Simulation summary

| Formula | Space group | Theory | m<sub>e</sub>* [m0] |
|---|---|---|---|
| Ga<sub>2</sub>CaBa<sub>2</sub>As<sub>4</sub> | C2/m | r²SCAN+rVV10 | 0.26 |